Simulation summary

formula  case  method  a-axis lattice constant [Å]  lattice constant b [Å]  avg. NN distance rNN [Å]  distance between the outermost atomic planes [Å]  smallest first-neighbour distance of bromine [Å]  maximum distance from Br to its first-shell neighbors [Å]
magnesium tin bromide Mg2SnBr6  2D sheet  PBE  3.997  21.38  2.735  3.279  2.684  3.012